At the r2SCAN level, LiCaGa4 in P-6m2, hexagonal shows a Fermi-level DOS projected onto Ca 3d orbitals (per eV per Ca atom) of 0.43, a Fermi-level DOS projected onto Ga 4s orbitals (per eV per Ga atom) of 0.019 and a Fermi-level DOS projected onto Ga 4p orbitals (per eV per Ga atom) of 0.41.